{"compound": "InGaZnO4 in the amorphous phase", "system": "In atom (bonded to 5 O; to 6 O without the defect; 2.09 Å from the defect) at an O vacancy (charge 0; the missing O was bonded to 3 In and 1 Ga; nearest metals In at 1.5 Å, In at 2.1 Å, Ga at 2.5 Å, In at 2.8 Å and Ga at 3.5 Å)", "method": "r2SCAN", "remark": "not checked against measurements; a learned potential made the glass; with the core hole its sign may differ", "In 1s binding energy shift in the initial-state approximation, relative to the In mean in the pristine film [eV]": 0.04, "In 1s binding energy shift without final-state effects, relative to the same atom in the absence of the defect [eV]": 0.35}
{"compound": "amorphous In-Ga-Zn oxide (In:Ga:Zn = 3:1:1)", "system": "In atom (bonded to 5 O; 3.47 Å from the defect) at interstitial H (charge -1; as H on metal; nearest metals Zn at 1.7 Å, In at 1.9 Å, Zn at 2.3 Å, In at 2.7 Å and In at 3.3 Å)", "method": "r2SCAN", "remark": "not checked against measurements; a learned potential made the glass; usually not the lowest form at this charge; includes a lasting rearrangement of the glass; without the cell's charged background, about 0.2 eV higher per unit of positive charge; with the core hole its sign may differ", "In 1s binding energy shift in the initial-state approximation, relative to the In mean in the pristine film [eV]": -0.28, "In 1s binding energy shift without final-state effects, relative to the same atom in the absence of the defect [eV]": 0.03}
{"compound": "amorphous indium-gallium oxide (1:1 In:Ga)", "system": "In atom (bonded to 5 O; 3.21 Å from the defect) at an O vacancy (charge +2; the missing O was bonded to 2 In and 1 Ga; nearest metals In at 2.1 Å, Ga at 2.5 Å, In at 2.6 Å, In at 3.2 Å and In at 3.3 Å)", "method": "r2SCAN", "remark": "not checked against measurements; a learned potential made the glass; includes a lasting rearrangement of the glass; without the cell's charged background, about 0.2 eV higher per unit of positive charge; with the core hole its sign may differ", "In 1s binding energy shift in the initial-state approximation, relative to the In mean in the pristine film [eV]": 0.08, "In 1s binding energy shift without final-state effects, relative to the same atom in the absence of the defect [eV]": 0.14}
{"compound": "amorphous phase of In-Ga-Zn-O with 5:1:6 cation stoichiometry", "system": "In atom (bonded to 5 O; 2.16 Å from the defect) at an O vacancy holding one H (charge -1; as H on metal; the missing O was bonded to 3 In; nearest metals In at 1.9 Å, In at 2.2 Å, In at 2.4 Å, In at 2.5 Å and Ga at 3.6 Å)", "method": "r2SCAN", "remark": "not checked against measurements; a learned potential made the glass; it may ionize in a larger cell; metals trap two of the electrons, and in HSE06 such forms are almost never as stable as charge +1; includes a lasting rearrangement of the glass; without the cell's charged background, about 0.2 eV higher per unit of positive charge; with the core hole its sign may differ", "In 1s binding energy shift in the initial-state approximation, relative to the In mean in the pristine film [eV]": 0.10, "In 1s binding energy shift without final-state effects, relative to the same atom in the absence of the defect [eV]": 0.06}
{"compound": "amorphous phase of In-Ga-Zn-O with 10:1:1 cation stoichiometry", "system": "In atom (bonded to 7 O; to 6 O without the defect; 3.21 Å from the defect) at interstitial H (charge -1; as a hydroxyl; nearest metals In at 2.4 Å, In at 2.5 Å, In at 2.5 Å, In at 2.6 Å and In at 3.1 Å)", "method": "r2SCAN", "remark": "not checked against measurements; a learned potential made the glass; it may ionize in a larger cell; metals trap two of the electrons, and in HSE06 such forms are almost never as stable as charge +1; includes a lasting rearrangement of the glass; without the cell's charged background, about 0.2 eV higher per unit of positive charge; with the core hole its sign may differ", "In 1s binding energy shift in the initial-state approximation, relative to the In mean in the pristine film [eV]": 0.54, "In 1s binding energy shift without final-state effects, relative to the same atom in the absence of the defect [eV]": 0.07}
{"compound": "amorphous In-Ga-Zn oxide (In:Ga:Zn = 3:2:1)", "system": "In atom (neighbours O at 2.06, 2.17, 2.22, 2.24 and 2.40 Å; H at 1.80 Å; nearest metal Ga at 3.20 Å; 1.8 Å from the defect) at an O vacancy holding one H (charge +1; as H on metal; the missing O was bonded to 2 In and 2 Ga; nearest metals In at 2.0 Å, Ga at 2.3 Å, In at 2.3 Å, Ga at 2.4 Å and In at 2.9 Å)", "method": "r2SCAN", "remark": "not checked against measurements; a learned potential made the glass; without the cell's charged background, about 0.2 eV higher per unit of positive charge; with the core hole its sign may differ", "In 1s binding energy shift in the initial-state approximation, relative to the In mean in the pristine film [eV]": 0.13, "In 1s binding energy shift without final-state effects, relative to the same atom in the absence of the defect [eV]": 0.26}
{"compound": "amorphous In-Ga oxide (In:Ga = 3:1)", "system": "In atom (bonded to 6 O; 3.54 Å from the defect) at interstitial H (charge -1; as a hydroxyl; nearest metals In at 2.6 Å, In at 2.6 Å, In at 2.7 Å, Ga at 2.8 Å and Ga at 2.9 Å)", "method": "r2SCAN", "remark": "not checked against measurements; a learned potential made the glass; it may ionize in a larger cell; metals trap two of the electrons, and in HSE06 such forms are almost never as stable as charge +1; without the cell's charged background, about 0.2 eV higher per unit of positive charge; with the core hole its sign may differ", "In 1s binding energy shift in the initial-state approximation, relative to the In mean in the pristine film [eV]": 0.41, "In 1s binding energy shift without final-state effects, relative to the same atom in the absence of the defect [eV]": 0.23}
{"compound": "amorphous phase of In-Ga-Zn-O with 4:2:3 cation stoichiometry", "system": "In atom (bonded to 6 O; 3.92 Å from the defect) at interstitial H (charge +1; as a hydroxyl; nearest metals In at 2.6 Å, In at 2.7 Å, Zn at 2.9 Å, In at 3.2 Å and In at 3.3 Å)", "method": "r2SCAN", "remark": "not checked against measurements; a learned potential made the glass; without the cell's charged background, about 0.2 eV higher per unit of positive charge; with the core hole its sign may differ", "In 1s binding energy shift in the initial-state approximation, relative to the In mean in the pristine film [eV]": -0.01, "In 1s binding energy shift without final-state effects, relative to the same atom in the absence of the defect [eV]": -0.01}
{"compound": "amorphous In2O3", "system": "In atom (bonded to 5 O; to 6 O without the defect; 2.40 Å from the defect) at an O vacancy holding two H (charge +2; as one H on metal and a hydroxyl; the missing O was bonded to 4 In; nearest metals In at 2.0 Å, In at 2.3 Å, In at 2.4 Å, In at 3.0 Å and In at 3.7 Å)", "method": "r2SCAN", "remark": "not checked against measurements; a learned potential made the glass; without the cell's charged background, about 0.2 eV higher per unit of positive charge; with the core hole its sign may differ", "In 1s binding energy shift in the initial-state approximation, relative to the In mean in the pristine film [eV]": 0.16, "In 1s binding energy shift without final-state effects, relative to the same atom in the absence of the defect [eV]": 0.14}
{"compound": "amorphous indium-gallium oxide (1:2 In:Ga)", "system": "In atom (with a share of the trapped electrons; neighbours O at 2.07, 2.13, 2.18 and 2.37 Å; nearest metal In at 2.88 Å; 2.19 Å from the defect) at an O vacancy holding one H (charge -1; as H on metal; the missing O was bonded to 4 In; nearest metals In at 2.0 Å, In at 2.1 Å, In at 2.2 Å, In at 2.8 Å and Ga at 3.3 Å)", "method": "r2SCAN", "remark": "not checked against measurements; a learned potential made the glass; metals trap two of the electrons, and in HSE06 such forms are almost never as stable as charge +1; without the cell's charged background, about 0.2 eV higher per unit of positive charge; with the core hole its sign may differ", "In 1s binding energy shift in the initial-state approximation, relative to the In mean in the pristine film [eV]": 0.14, "In 1s binding energy shift without final-state effects, relative to the same atom in the absence of the defect [eV]": -0.23}
{"compound": "amorphous phase of In-Ga-Zn-O with 4:1:1 cation stoichiometry", "system": "In atom (neighbours O at 2.13, 2.13, 2.18, 2.21 and 2.23 Å; H at 1.86 Å; nearest metal Ga at 3.13 Å; 1.86 Å from the defect) at an O vacancy holding one H (charge -1; as H on metal; the missing O was bonded to 3 In and 1 Ga; nearest metals In at 1.6 Å, In at 1.7 Å, In at 2.5 Å, In at 3.3 Å and In at 3.4 Å)", "method": "r2SCAN", "remark": "not checked against measurements; a learned potential made the glass; it may ionize in a larger cell; metals trap two of the electrons, and in HSE06 such forms are almost never as stable as charge +1; without the cell's charged background, about 0.2 eV higher per unit of positive charge; with the core hole its sign may differ", "In 1s binding energy shift in the initial-state approximation, relative to the In mean in the pristine film [eV]": -0.05, "In 1s binding energy shift without final-state effects, relative to the same atom in the absence of the defect [eV]": 0.07}
{"compound": "amorphous phase of In-Ga-Zn-O with 3:1:2 cation stoichiometry", "system": "In atom (bonded to 5 O; 3.87 Å from the defect) at an O vacancy (charge 0; the missing O was bonded to 3 In; nearest metals In at 1.8 Å, In at 1.8 Å, In at 2.1 Å, Ga at 3.6 Å and Zn at 3.7 Å)", "method": "r2SCAN", "remark": "not checked against measurements; a learned potential made the glass; with the core hole its sign may differ", "In 1s binding energy shift in the initial-state approximation, relative to the In mean in the pristine film [eV]": -0.31, "In 1s binding energy shift without final-state effects, relative to the same atom in the absence of the defect [eV]": -0.01}